Simulation summary

Formula, System, Theory, Remark, Barrier height for the reverse reaction [eV]
an O vacancy near the interface of amorphous HfO2 on amorphous Al2O3, "5.5 Å into the amorphous HfO2 from interface 1, total charge +2, reaction: H in the O vacancy + H on a nearby anion → the vacancy + H2", DFT (r2SCAN), one path at one site in one model; not checked against measurements, 0.23